We ran rev-vdW-DF2//r2SCAN+rVV10 on the reaction Mo(CO)6 → Mo(CO)5* + CO* at a full inhibitor layer of butanoic acid (bound by nPrCOOH → C4H7O2* + ½ H2; 5.6 per nm²), less one molecule per cell, on bare TiN(100) (1.78 nm² cell) (remark: not checked against measurements; from a constrained structure, not a true saddle) and found that its TS energy relative to separated reactants is 1.53 eV, its transition-state energy relative to the adsorbed state is 1.85 eV and its ΔE$_{TS}$, inhibited minus uninhibited surface, each at its best site is 2.11 eV.

We ran rev-vdW-DF2//r2SCAN+rVV10 on the reaction HfCp(OMe)3 → Hf(C5H5)(OMe)2* + OMe* (HfCp(OMe)3 = (cyclopentadienyl)trimethoxohafnium) at a full inhibitor layer of butanethiol (bound by BuSH → C4H9S* + ½ H2; 6.1 per nm²) on bare tungsten(110) (1.48 nm² cell) (remark: not checked against measurements; from a constrained structure, not a true saddle; the inhibitors move aside, over an unknown barrier) and found that its TS energy relative to separated reactants is 7.67 eV, its transition-state energy relative to the adsorbed state is 8.05 eV and its ΔE$_{TS}$, inhibited minus uninhibited surface, each at its best site is 10.44 eV.

When the reaction Ru(tmm)(CO)3 → C7H5O3Ru* + H* (by C-H scission; Ru(tmm)(CO)3 = tricarbonyl(trimethylenemethane)ruthenium) at a full inhibitor layer of benzoic acid (bound by PhCOOH → C7H5O2* + ½ H2; 1.9 per nm²) on bare ruthenium(0001) (1.57 nm² cell) is calculated with optB88-vdW//r2SCAN+rVV10 (remark: not checked against measurements; the inhibitors move aside, over an unknown barrier), the TS energy relative to separated reactants is 1.36 eV, the ΔE$_{TS}$, inhibited minus uninhibited surface, each at its best site is 4.08 eV and the energy of the adsorbed products relative to the separated reactants is 1.08 eV.

When the reaction Hf(NO3)4 → Hf(NO3)3* + NO3* at a full inhibitor layer of aniline (bound by aniline + OH* → C6H6N* + H2O; 4.2 per nm²), less one molecule per cell, on amorphous HfO$_{2}$ with 6.7 OH/nm² (1.19 nm² cell) is calculated with HSE06-D3(BJ)//r2SCAN+rVV10 (remark: not checked against measurements; from a constrained structure, not a true saddle; one patch of a glass that a learned potential made), the TS energy relative to separated reactants is 0.02 eV, the transition-state energy relative to the adsorbed state is 0.80 eV and the ΔE$_{TS}$, inhibited minus uninhibited surface, each at its best site is 2.30 eV.

We ran HSE06-D3(BJ)//r2SCAN+rVV10 on the reaction O-H* + Ru(tmm)(CO)3 → O-Ru(CO)3(tmm·H)* (Ru(tmm)(CO)3 = tricarbonyl(trimethylenemethane)ruthenium) at a full inhibitor layer of (3-aminopropyl)triethoxysilane (bound by APTES + H* → SiC7H18NO2* + C2H6O; 0.7 per nm²) on model SiOCH: methylated a-SiO$_{2}$, 2.8 Si-CH$_{3}$ nm⁻², 1.4 OH nm⁻² (1.45 nm² cell) (remark: not checked against measurements; one patch of a glass that a learned potential made; the slab may have a lower form) and found that its TS energy relative to separated reactants is 0.98 eV, its transition-state energy relative to the adsorbed state is 1.71 eV, its ΔE$_{TS}$, inhibited minus uninhibited surface, each at its best site is 0.55 eV and its energy of the adsorbed products relative to the separated reactants is -0.05 eV.

We ran RPBE//r2SCAN+rVV10 on the reaction Cu(dmap)2 → C10H23CuN2O2* + H* (by C-H scission; Cu(dmap)2 = bis(1-dimethylamino-2-propoxo)copper) on bare copper(111) (1.48 nm² cell) (remark: r2SCAN+rVV10 missed its lab check on barriers) and found that its TS energy relative to separated reactants is 0.97 eV.